PBE0-D3(BJ)//ωB97X-D3(BJ) run on gas-phase dissociation SH(OMe) → S(OMe) + H (remark: not checked against measurements) finished: bond cleavage energy at 0 K = 3.14 eV
ωB97M-V//ωB97X-D3(BJ) run on vapor-phase elimination of atomic I from PtI3 to give PtI2 (remark: not checked against measurements; includes a large, rough spin-orbit shift) finished: bond cleavage energy at 0 K = 1.17 eV
PBE0-D3(BJ)//ωB97X-D3(BJ) run on gas-phase dissociation ScCl2(OiPr) → ScCl(OiPr) + Cl (remark: not checked against measurements) finished: bond cleavage energy at 0 K = 5.20 eV
ωB97M-V//ωB97X-D3(BJ) run on gas-phase dissociation GeMe2F → GeMe2 + F (remark: not checked against measurements; a structure keeps a stray imaginary mode) finished: bond cleavage energy at 0 K = 4.30 eV
ωB97M-V//ωB97X-D3(BJ) run on the gas-phase dissociation MoOCl3 → MoCl3 + O (remark: not checked against measurements) finished: bond cleavage energy at 0 K = 5.81 eV
ωB97M-V//ωB97X-D3(BJ) run on gas-phase dissociation SiEtF → SiF + C2H5 (remark: not checked against measurements) finished: bond cleavage energy at 0 K = 3.08 eV
PBE0-D3(BJ)//ωB97X-D3(BJ) run on vapor-phase elimination of atomic Cl from GaCl(AsH3) to give Ga(AsH3) (remark: not checked against measurements) finished: bond cleavage energy at 0 K = 4.63 eV
CCSD(T)//ωB97X-D3(BJ) run on vapor-phase elimination of atomic Cl from GeF2Cl2 to give GeF2Cl (remark: not checked against measurements) finished: bond cleavage energy at 0 K = 4.00 eV
PBE0-D3(BJ)//ωB97X-D3(BJ) run on gas-phase dissociation Si(OMe)3(OPh) → Si(OMe)3 + OPh (remark: not checked against measurements) finished: bond cleavage energy at 0 K = 4.34 eV
B2GP-PLYP-D3(BJ)//ωB97X-D3(BJ) run on the gas-phase dissociation PbO → Pb + O (remark: not checked against measurements; an atom's spin-orbit lowering may be too small) finished: bond cleavage energy at 0 K = 4.25 eV
CCSD(T)//ωB97X-D3(BJ) run on vapor-phase elimination of atomic H from AlH2(SH) to give AlH(SH) (remark: not checked against measurements) finished: bond cleavage energy at 0 K = 3.57 eV
ωB97M-V//ωB97X-D3(BJ) run on the gas-phase dissociation LaMeCl2 → LaMeCl + Cl (remark: not checked against measurements) finished: bond cleavage energy at 0 K = 5.39 eV
PBE0-D3(BJ)//ωB97X-D3(BJ) run on gas-phase dissociation ZrCp(NH2)3 → ZrCp(NH2)2 + NH2 (remark: not checked against measurements) finished: bond cleavage energy at 0 K = 3.89 eV
ωB97M-V//ωB97X-D3(BJ) run on the gas-phase dissociation MoCl2 → MoCl + Cl (remark: not checked against measurements) finished: bond cleavage energy at 0 K = 3.94 eV
PBE0-D3(BJ)//ωB97X-D3(BJ) run on MoH(CO)2(g) dissociating to MoH(CO)(g) and CO(g) (remark: not checked against measurements) finished: bond cleavage energy at 0 K = 1.90 eV
r²SCAN-D4//ωB97X-D3(BJ) run on gas-phase dissociation Ni(vtms)(CO)2 → Ni(vtms)(CO) + CO, vtms: vinyltrimethylsilane (remark: not checked against measurements) finished: bond cleavage energy at 0 K = 1.82 eV
B2GP-PLYP-D3(BJ)//ωB97X-D3(BJ) run on AlCl(OSiH3)(g) dissociating to AlCl(g) and SiH3O(g) (remark: not checked against measurements) finished: bond cleavage energy at 0 K = 3.80 eV
B2GP-PLYP-D3(BJ)//ωB97X-D3(BJ) run on the gas-phase dissociation ScH3 → ScH2 + H (remark: not checked against measurements) finished: bond cleavage energy at 0 K = 2.95 eV
CCSD(T)//ωB97X-D3(BJ) run on IrH(CO)(g) dissociating to IrH(g) and CO(g) (remark: not checked against measurements; includes a large, rough spin-orbit shift) finished: bond cleavage energy at 0 K = 2.45 eV
r²SCAN-D4//ωB97X-D3(BJ) run on gas-phase dissociation AlCl2(OPh) → AlCl2 + OPh (remark: not checked against measurements) finished: bond cleavage energy at 0 K = 3.84 eV
B2GP-PLYP-D3(BJ)//ωB97X-D3(BJ) run on gas-phase dissociation Si(NMe2)(OMe)2 → Si(NMe2)(OMe) + OCH3 (remark: not checked against measurements) finished: bond cleavage energy at 0 K = 2.78 eV
ωB97M-V//ωB97X-D3(BJ) run on the gas-phase dissociation Se(NMe2)(OH) → Se(NMe2) + OH (remark: not checked against measurements) finished: bond cleavage energy at 0 K = 2.58 eV
B2GP-PLYP-D3(BJ)//ωB97X-D3(BJ) run on the gas-phase dissociation BF3(NH3) → BF2(NH3) + F (remark: not checked against measurements) finished: bond cleavage energy at 0 K = 7.32 eV
ωB97M-V//ωB97X-D3(BJ) run on gas-phase dissociation W(C2Me2)(CO)4 → W(CO)4 + MeC≡CMe, C2Me2: 2-butyne (remark: not checked against measurements) finished: bond cleavage energy at 0 K = 2.55 eV